Within TASK, interstitial H atom in the vicinity of the a-SiO2/a-InGaZnO4 interface (on the a-InGaZnO4 side, 4.0 Å from interface 2, bonds: 1 O at charge +1, 1 Ga at charge -1) (remark: one site in one model; a metastable level in HSE06; the glass itself may hold the carrier; the same calculation in HSE06 missed its lab check) is found to have a (0/-1) charge transition level above the a-InGaZnO4 VBM of 0.49 eV. O-deficient site (V_O) with 2 H added, close to the a-Al2O3/a-InGaZnO4 interface (z = 2.4 Å into amorphous InGaZnO4, with z = 0 at interface 1) was studied in r²SCAN (remark: one site in one model; the glass itself may hold the carrier; the passivant doesn't stay bonded at the defect; a nearby site is lower; a lower state of another sort isn't counted; includes a wider rearrangement of the stack; the same calculation in HSE06 missed its lab check), where its (+4/+2) charge transition level above the a-InGaZnO4 VBM equals 1.26 eV. Within r²SCAN, V_O near the a-HfO2/a-InGaZnO4 interface (site in the amorphous InGaZnO4 film, 5.2 Å off interface 2, bonds to 1 gallium and 2 indium) (remark: one site in one model; one charge is only metastable; includes a wider rearrangement of the stack; not converged with the cell's size; a lower structure may be missing; the same calculation in HSE06 missed its lab check) is found to have a (+2/+1) charge transition level above the a-InGaZnO4 VBM of 2.61 eV.